When W2InScO8 in P-3m1 is calculated with DFT-PBEsol, the lowest optical phonon at the zone centre (negative if imaginary) is 24.04 cm⁻¹, the mean electronic relative permittivity is 3.692, the long-wavelength refractive index (mean over directions) is 1.922 and the birefringence (extraordinary less ordinary index) is -0.091.
When RhFe5 in C2/m is calculated with DFT-PBEsol, the lowest optical phonon at the zone centre (negative if imaginary) is 156.9 cm⁻¹.
When CuAgZn in I4mm is calculated with DFT-PBEsol, the lowest optical phonon at the zone centre (negative if imaginary) is 138.4 cm⁻¹, the resistivity from phonons at 300 K (in the basal plane) is 4.333 μΩ cm, the resistivity from phonons at 300 K (along c) is 5.737 μΩ cm, the electron-phonon coupling constant λ is 0.300 and the electrons' mean free path at 300 K is 17.26 nm.
When FeCr3Mo2 in R-3m is calculated with DFT-HSE06, the lowest optical phonon at the zone centre (negative if imaginary) is 103.0 cm⁻¹.
We ran DFT-HSE06 on Au2Pt4CdMg5 in I4/mmm (under 15 GPa) and found that its lowest optical phonon at the zone centre (negative if imaginary) is 75.72 cm⁻¹.
When Na2GeN2 in I4/mmm is calculated with PET-OMat-S (machine-learned potential), the lowest optical phonon at the zone centre (negative if imaginary) is 106.2 cm⁻¹.
We ran DFT-HSE06 on AlIn4PAs4 in Imm2 (+2% uniaxial strain parallel to [100]) and found that its lowest optical phonon at the zone centre (negative if imaginary) is 48.84 cm⁻¹.
When Mg3SSe2 in P3m1 is calculated with DFT-r2SCAN, the lowest optical phonon at the zone centre (negative if imaginary) is 35.48 cm⁻¹.
When Te4Bi3AsSe2 in Cm is calculated with r2SCAN+D3(BJ), the lowest optical phonon at the zone centre (negative if imaginary) is 31.78 cm⁻¹.
We ran PET-OMAD-S (machine-learned potential) on AlTa2C MAX phase in P6_3/mmc (under biaxial strain of -2.4% in the (10-10) plane) and found that its lowest optical phonon at the zone centre (negative if imaginary) is 65.34 cm⁻¹.
When CaAsH in P21/m is calculated with PBEsol+SOC, the lowest optical phonon at the zone centre (negative if imaginary) is 72.18 cm⁻¹.
We ran DFT (LDA) on orthorhombic mercury(II) oxide and found that its lowest optical phonon at the zone centre (negative if imaginary) is 35.64 cm⁻¹.
When copper(I) tetrabromoaluminate in I-4 (lattice fixed to that of CuAlCl4) is calculated with DFT (LDA), the lowest optical phonon at the zone centre (negative if imaginary) is 69.90 cm⁻¹.
When Cu2MgBa in R3m is calculated with DFT-PBEsol, the lowest optical phonon at the zone centre (negative if imaginary) is 62.01 cm⁻¹, the resistivity from phonons at 300 K (in the basal plane) is 19.95 μΩ cm, the resistivity from phonons at 300 K (along c) is 41.16 μΩ cm, the electron-phonon coupling constant λ is 0.378 and the electrons' mean free path at 300 K is 7.553 nm.
When magnesium indium telluride in P-42m is calculated with DFT-PBEsol, the lowest optical phonon at the zone centre (negative if imaginary) is 40.29 cm⁻¹.
When SnMgCuAgTe4 in I-4 (-1% uniaxial strain parallel to [001]) is calculated with MACE-MPA-0 (machine-learned potential), the lowest optical phonon at the zone centre (negative if imaginary) is 38.46 cm⁻¹.
When YZr2Ni in P4mm is calculated with MACE-MPA-0 (machine-learned potential), the lowest optical phonon at the zone centre (negative if imaginary) is 78.43 cm⁻¹.
When Ta2WNb2C5 in P3m1 is calculated with DFT-PBEsol, the lowest optical phonon at the zone centre (negative if imaginary) is 59.69 cm⁻¹, the resistivity from phonons at 300 K (in the basal plane) is 42.06 μΩ cm, the electron-phonon coupling constant λ is 1.136 and the electrons' mean free path at 300 K is 1.910 nm.
We ran DFT-PBEsol on Pd5IrAs in P4/mmm and found that its lowest optical phonon at the zone centre (negative if imaginary) is 91.94 cm⁻¹.
When Ti4GaPb in P-6m2 is calculated with HSE03, the lowest optical phonon at the zone centre (negative if imaginary) is 75.50 cm⁻¹.
When Hg2CdS2Se in C2 is calculated with PET-OMat-S+D3(BJ) (machine-learned potential), the lowest optical phonon at the zone centre (negative if imaginary) is 34.84 cm⁻¹.
We ran PET-MAD-S 1.6 (machine-learned potential) on Ga3MgCa in I-4m2 (lattice fixed to that of CaZnGa3) and found that its lowest optical phonon at the zone centre (negative if imaginary) is 78.77 cm⁻¹.
We ran DFT-r2SCAN on Pd2YGe2 in I4/mmm (+0.5% uniaxial strain parallel to [100]) and found that its lowest optical phonon at the zone centre (negative if imaginary) is 74.01 cm⁻¹.
We ran PET-OMat-S (machine-learned potential) on Pt3W2 in I4/mmm (lattice fixed to that of Cr2Pt3) and found that its lowest optical phonon at the zone centre (negative if imaginary) is 89.24 cm⁻¹.